Crystal & Symmetry & Case & Theory & Remark & Result \\
\hline
zircon (ZrSiO4) & - & Ca atom occupying a Si lattice site, with the pure elements as reservoirs & HSE06 & not checked against measurements & defect formation energy at mid-gap 5.53 eV; most stable charge state with the Fermi level at midgap -2 e; formation energy E_f of the defect with charge -2 for a Fermi level at the top of the valence band 11.98 eV \\
K-doped polar orthorhombic Hf0.5Zr0.5O2 (Pca2₁) with K on 6.25% of cation sites and charge-compensating vacancies on 4.69% of O sites & - & stress-free, one quasi-random Hf15Zr15K2O61 cell & r2SCAN & not checked against measurements; a more distorted form of the stress-free polar phase is lower & average high-frequency dielectric constant ε_∞ 4.70 \\
wurtzite AlN & - & C–vacancy complex (C_N–V_N), charge +1, Cs symmetry, local vibrational mode: the only one, mainly a stretch of Al-C & RPBE at r²SCAN's lattice & may lie within the host's longitudinal optical band & ν_harm 893 cm⁻¹ \\
Ti & P63/mmc, no. 194 & migration of the He interstitial, in the fastest direction, along [001], under 1 bar of He, as if the solution stayed dilute and no compound formed & RPBE + harmonic transition-state theory on rescaled r²SCAN geometries and vibrations & not checked against measurements & log10 permeability in atoms/(m·s) at 100 °C -27.7; log10 permeability in atoms/(m·s) at 400 °C -7.6; log10 permeability in atoms/(m·s) at 800 °C 1.7 \\
BN & F-43m & S on N's site next to a vacancy of B, charge -1, spin 1/2, about C3v symmetry, nucleus: S with 3 B at 1.84 Å, part of the defect and with the most spin & HSE06 & the isotropic part lacks core polarization & isotropic hyperfine parameter a for ³³S 431 MHz; dipolar part T of the ³³S hyperfine tensor (A∥ = A_iso + 2T) 34.8 MHz \\
In-Ga-Zn oxide (amorphous, 3:2:1 metal atomic ratio) & - & O atom (bonded to 3 In and 1 Ga at 1.95 to 2.36 Å), defect-free, quenched sample 8 & HSE06 on r²SCAN geometries & such values missed their lab check; a learned potential made the glass & ¹⁷O C_Q 1.70 MHz \\
abstraction reaction Sn(CH3)4 + Cl → Sn(CH2)(CH3)3 + HCl in the gas phase & - & - & r²SCAN-D4//ωB97X-D3(BJ) & the same calculation in ωB97M-V missed its lab check on activation energies; the saddle lies below the separated products & H(TS) − H(separated reactants) at 298 K on the doublet (S = 1/2) surface -49.5 kJ/mol \\
Si(110) with a monolayer of F (one on each outermost Si atom) & - & etch step (*Si)(*SiF)2SiF + HCl(g) → (*Si)(*SiF)SiClF + *SiHF (HCl breaking the Si-Si chain bond), 1.25 nm² cell & HSE06-D3(BJ)//r²SCAN+rVV10 & r2SCAN+rVV10 missed its lab check on barriers & activation energy from the adsorbed state 2.02 eV; TS energy relative to isolated reactants 1.84 eV; ΔE‡_rev 1.64 eV; overall energy barrier (largest rise from any state to a later one) 2.02 eV \\
the aqueous cleavage of the B-O bond of B(OH)2-OSi(OH)3 (a cluster model of borosilicate glass) by water & - & 1 further explicit water, in pure water, associative path & B3LYP-D4/C-PCM & this method missed its lab check & G(top) − G(bottom) at 25 °C for the two points that set the ωB97M-V barrier 79.7 kJ/mol \\
LaF3(0001) & - & ligand transfer F* + Zn(CH3)2 → CH3* + ZnF(CH3), which hands CH3 to a top La atom (originally bonded to 9 F), 1.33 nm² cell & HSE06-D3(BJ)//r²SCAN+rVV10 & r2SCAN+rVV10 missed its lab check on barriers; a lower path may exist & activation energy from the adsorbed state 1.93 eV; transition state energy with respect to the separated reactants 1.19 eV; activation energy of the reverse reaction, measured from the adsorbed products 0.33 eV \\
ZnInGaO4 & R3m, no. 160 & interstitial Si atom, ordered model, charge +4, no free-carrier scattering, 1e20 defects/cm³, averaged over directions & r²SCAN + T-matrix and Boltzmann transport & this method missed its lab check on dopants that give free carriers; the defect's scattering is probably a little low; the real, disordered material conducts heat much less well; rough, as an atom is too loosely held to be harmonic; its structure depends on the supercell's size & lattice thermal conductivity at 300 K with defect scattering from force-constant changes only (defect mass neglected) 9.76 W/m·K \\
a single Zr adatom on Al(110) & - & - & transition-state theory on PBEsol with r²SCAN+rVV10's prefactor & the same calculation in r2SCAN+rVV10 missed its lab check on barriers; the adatom is metastable, as it's lower once it enters or rearranges the surface & hop frequency per pathway in the second easiest direction at 25 °C 2.6e-23 s⁻¹; hop frequency per pathway in the second easiest direction at 100 °C 2.9e-16 s⁻¹; hop frequency per pathway in the second easiest direction at 250 °C 3.2e-08 s⁻¹; hop frequency per pathway in the second easiest direction at 400 °C 0.00094 s⁻¹ \\
N at the Σ3 (111)[1-10] symmetric tilt grain boundary in bcc Ta & - & one solute atom per 0.76 nm² & RPBE & only its sign in r2SCAN was checked against measurements & change in Griffith work of interfacial separation per solute atom (Rice-Wang, negative if embrittling), solute at the energetically preferred site on either fracture surface 0.33 eV \\
hydroxylated α-Al2O3(0001) (15.3 bridging OH/nm²) & - & band of the bend of OH bonded to two Al (mixed with the bend of OH bonded to two Al and Ti; the 3rd highest in wavenumber of 3 such; 2 modes per cell) at the reacting site after the step O-SiMe3* + TiCl4 → O-TiCl3* + SiMe3Cl (earlier: SiMe3(NMe2) binds at O-H and loses NMe2 as HNMe2), 1.4 nm² cell & PBEsol & not checked against measurements; the product may have lower forms; less sure, as it couples to atoms that were held & infrared intensity I_⊥ (per cell, field perpendicular to the surface plane) 26 km/mol \\
N DB with two Si back bonds near the Si3N4/GaN interfaces on the polar faces & - & 2.5 Å into the amorphous Si3N4 from interface 2, the N face, (000-1), of GaN against Si3N4 & r2SCAN & one site in one model; the same calculation in HSE06 missed its lab check & +1/0 CTL relative to the GaN VBM 1.13 eV; 0/-1 CTL relative to the GaN VBM 1.52 eV \\
dissociation of adsorbed N2H4 into 2 adsorbed NH2 on Ru(10-15) at a Cp precoverage of 1.8 nm⁻² & - & 1.69 nm² cell & harmonic transition-state theory on RPBE//rev-vdW-DF2 & any barrier to entering the layer is left out & log10 of the reactive sticking coefficient at 300 °C, neglecting site blocking by the layer -0.2 \\
WF6 adsorbed on Ge(100)-(2×1) with one SH and one H per dimer, all SH on the same side of the row & - & coverage 0.78 per nm², intact & RPBE-D3//r²SCAN+rVV10 & not checked against measurements; the gap nearly closes, so it's sensitive to the cell and method & E_ads (negative for stable adsorption) -0.33 eV \\
SiBr2N(CH3)2(ads) → N(CH3)2(ads) + SiBr2(ads) on Mo/Si-terminated t-MoSi2(110) & - & - & harmonic transition-state theory on rev-vdW-DF2 & this method missed its lab check on barriers & log10 k_f(200 °C) in s⁻¹ 3.0; log10 k_f(300 °C) in s⁻¹ 4.8; log10 k_f(400 °C) in s⁻¹ 6.0; common logarithm of the rate constant of the back reaction in s⁻¹ per site, at 300 °C and unit coverages 2.4 \\
O adatom on the Mo(321) surface with an initial C6H6 areal density of 1.2 nm⁻² & - & 1.67 nm² cell & optB88-vdW//rev-vdW-DF2 & the same calculation in rev-vdW-DF2 missed its lab check on clean surfaces & ΔE_form (ref. H2O(g) and H2(g)) -2.07 eV \\
zincblende CdTe & F-43m, no. 216 & Ag atom occupying a Cd lattice site, net spin 1 μB at charge 0 and 0 μB at charge -1 & DD-r²SCAN & such values missed their lab check & ħω_eff, charge state q = 0, along the 0/-1 configuration coordinate 7 meV; Franck–Condon energy E_FC in final charge state -1, from the ground-state geometry of initial charge state 0 0.09 eV; S_HR in charge state -1, from the geometry of charge state 0 7.7; ħω_eff, charge state q = -1, along the 0/-1 configuration coordinate 8 meV; PL FWHM (0 K, electron capture, initial charge 0) 0.09 eV \\
rutile TiO2 & P42/mnm & Os on Ti's site, charge -1, spin 1/2, about C2h symmetry, nucleus: Ti with 6 O at 1.87 to 2.05 Å, 2.84 Å from the atom with the most spin, mean of 2 alike & HSE06 & hardly checked against measurements for such a metal & ⁴⁷Ti isotropic hyperfine coupling constant -0.51 MHz; ⁴⁷Ti anisotropic hyperfine coupling b (A∥ = a + 2b) -0.27 MHz \\
an O vacancy with added 2 H near the interface of SiO2 on the polar faces of GaN & - & 1.4 Å into the amorphous SiO2 from interface 2, the N face, (000-1), of GaN against SiO2 & HSE06 & one site in one model; the passivant doesn't stay bonded at the defect; a nearby site is lower; a lower state of another sort isn't counted; includes a wider rearrangement of the stack; this method missed its lab check & +4/+2 CTL relative to the GaN VBM 1.11 eV \\
amorphous In-Zn oxide (In:Zn = 1:5) & - & 78 O atoms, defect-free, quenched sample 5 & HSE06 on r²SCAN geometries & such values missed their lab check; a learned potential made the glass & ¹⁷O C_Q magnitude averaged over all sites 2.46 MHz; average magnitude of C_Q(¹⁷O) for the 6 O atoms bonded to 3 metals 3.68 MHz; average magnitude of C_Q(¹⁷O) for the 65 O atoms bonded to 4 metals 2.43 MHz; average magnitude of C_Q(¹⁷O) for the 7 O atoms bonded to 5 metals 1.68 MHz \\
an O vacancy with added H near the interface of amorphous La2O3 on amorphous SiO2 & - & 3.1 Å into the amorphous La2O3 from interface 1 & HSE06 & one site in one model; the glass itself may hold the carrier; this method missed its lab check & thermodynamic transition level ε(+1/0) relative to the valence band maximum of amorphous La2O3 4.14 eV \\